Calculations on the reaction Si(OH)(OtBu)3 → Si(OtBu)3* + OH* (Si(OH)(OtBu)3 = tris(tert-butoxy)(hydroxy)silane) on bare Cu(111) (1.48 nm² cell) with r2SCAN+rVV10 yield a dTS(Si–O) of the bond cleaved in the reaction of 1.89 Å and a lower bound for the imaginary normal-mode frequency of the first-order saddle point of 43 1/cm. Calculations on the reaction SiMe3(NHSiMe3) → SiMe3* + NHSiMe3* (with one of the surface's OH pulled off it and onto the Si, so that the unit has no bond to the surface; SiMe3(NHSiMe3) = hexamethyldisilazane) on amorphous HfO2 surface bearing 6.7 OH groups per nm² (simulation cell cross-section 1.19 nm²) with r2SCAN+rVV10 (remark: one patch of a glass that a learned potential made) yield a Si–O separation at the saddle point for the bond that forms of 1.77 Å, a N–Hf separation at the saddle point for the bond that forms of 2.22 Å, a dTS(Si–N) of the bond cleaved in the reaction of 2.44 Å and a lower bound for the imaginary normal-mode frequency of the first-order saddle point of 108 1/cm. With r2SCAN+rVV10, we obtain for the reaction Si3H8 → SiH(SiH3)2* + H* (with one of the surface's OH pulled off it and onto the Si in the product's settled form, so that the unit has no bond to the surface) on amorphous Al2O3 surface bearing 7.2 OH groups per nm² (simulation cell cross-section 1.11 nm²) (remark: one patch of a glass that a learned potential made; the slab has a lower form) a Si–O separation at the saddle point for the bond that forms of 1.73 Å, a H–Al separation at the saddle point for the bond that forms of 1.71 Å, a dTS(Si–H) of the bond cleaved in the reaction of 2.05 Å and a lower bound for the imaginary normal-mode frequency of the first-order saddle point of 67 1/cm. With r2SCAN+rVV10, we obtain for the reaction Si-H* + Hf(MeCp)2Me(OMe) → Si-OMe* + HfH(MeCp)2Me (Hf(MeCp)2Me(OMe) = methoxo(methyl)bis(methylcyclopentadienyl)hafnium) on 4H-SiC(0001), with one H on each top Si atom (0.98 nm² cell) (remark: on the hexagonally stacked one of this polytype's two terraces) a Si–O separation at the saddle point for the bond that forms of 2.01 Å, a Hf–H separation at the saddle point for the bond that forms of 2.52 Å, a dTS(Si–H) of the bond cleaved in the reaction of 1.62 Å and a lower bound for the imaginary normal-mode frequency of the first-order saddle point of 29 1/cm.